Calculated properties

At the r²SCAN level, Al2AuNi3 (space group P6/mmm, no. 191) shows a cell volume per atom of 14.4 Å^3/atom.
According to SevenNet-l3i5 (machine-learned potential), Ca4CsK2P4Rb (space group I4mm, no. 107) has a cell volume per atom of 33.0 Å^3/atom.